compound & system & method & remark & result \\
\hline
glassy InGaZnO4 & O atom (bonded to 2 In and 2 Zn; 3.42 Å from the defect) at an O vacancy holding one H (charge +1; as H on metal; the missing O was bonded to 2 In and 1 Ga; nearest metals Ga at 1.9 Å, In at 2.1 Å, In at 2.7 Å, In at 3.5 Å and In at 3.6 Å) & r²SCAN & such values missed their lab check; a learned potential made the glass & NQCC C_Q for ¹⁷O -3.35 MHz; asymmetry parameter η of the electric field gradient tensor 0.28 \\
a-InGaZnO (In:Ga:Zn = 2:1:2) with one O atom replaced by N & O site, original bond lengths 1.82 Å (Ga) and 2.17, 2.27, 2.31 Å (In) & r²SCAN & a learned potential made the glass; not checked against measurements, and a related check on crystals missed; one site in one model & (+/-) charge transition level above the VBM 0.21 eV \\
H_i in the interfacial region of SiO2 on Si(110) & depth 0.1 Å in Si (interface 2), bonded to 2 Si in charge state +1 and to 1 Si in charge state -1 & HSE06 & one site in one model; its depth differs with its charge; this method missed its lab check; includes rebonding & mass-weighted atomic displacement on charge capture or emission, ΔQ (+1/-1) 6.5 amu^½ Å \\
wurtzite-type AlN with magnesium substituted on 25% and tantalum on 12.5% of the cation sites & (0001) film, +3% epitaxial strain, one Al30Mg12Ta6N48 SQS supercell & r2SCAN+rVV10 & - & mean BEC of Al perpendicular to c 2.65 e; mean Z*zz of Al (z ∥ c) 2.82 e; mean BEC of Ta perpendicular to c 3.74 e; mean Z*zz of Ta (z ∥ c) 4.74 e; mean BEC of Mg perpendicular to c 1.82 e; mean Z*zz of Mg (z ∥ c) 2.06 e \\